[SCAN0] ordered YSc1.5In0.5N3 (Pmm2): calculated max. energy gap near EF = 2.483 eV, calculated HOMO-LUMO gap = 2.483 eV
[MACE-MPA-0 (machine-learned potential)] CeCuOTe (101) (P4/nmm), 11.1-Å-thick slab: specific surface energy = 0.50 J m⁻²
[DFT (PBEsol)] MgRh2 (10-10) (P63/mmc), 4.4-Å-thick slab: calculated electronic band gap = 0.00 eV
[SevenNet-0 (machine-learned potential)] FePtNi (C2) (remark: without LO-TO splitting): highest optical phonon frequency at Γ = 201 1/cm
[DFT (r2SCAN)] NiAs-type AlP, substitutional Pd on the Al site (Pd_Al), 1 in every 24 substituted: cell parameter a = 3.592 Å, cell length c = 5.722 Å, average bond length at the dopant site (6 nearest neighbors) = 2.505 Å, ΔV/V (per-atom volumes) = -0.055 %
[r²SCAN+rVV10] Ni2PtF8 (C2/m), (110) surface, 10.8 Å film (remark: not the ground state): conduction band minimum below the vacuum level = 5.08 eV
[DFT (r2SCAN)] Cd3PbSnSe2Te3 (C2): average distance from Pb to its 6 nearest neighbors = 3.159 Å, average distance from Cd to its 6 nearest neighbors = 3.012 Å
[HISS] Ti2PdNiSi4 (Pm), substitutional W on the Ti site (W_Ti) (7-fold site), 1 in every 8 substituted: density of states within about 0.4 eV of the Fermi energy = 0.294 states/eV per atom